Computed values

Compound	Space group	Functional	Result
ordered Hf0.5Zr0.5N	P4/mmm, No. 123	vdW-DF	elastic constant C13 104.6 GPa; elastic constant C33 500.0 GPa; elastic constant C44 109.3 GPa; Poisson's ratio (Hill average) 0.253; longitudinal speed of sound in a polycrystal 6.481 km/s; transverse speed of sound in a polycrystal 3.725 km/s
ordered Ge0.2Si0.8C	I-4, No. 82	GGA-PBEsol	elastic constant C13 132.4 GPa; elastic constant C33 377.3 GPa; elastic constant C44 232.2 GPa; Poisson's ratio (Hill average) 0.172; Vickers hardness (empirical estimate) 27.09 GPa; longitudinal speed of sound in a polycrystal 10.89 km/s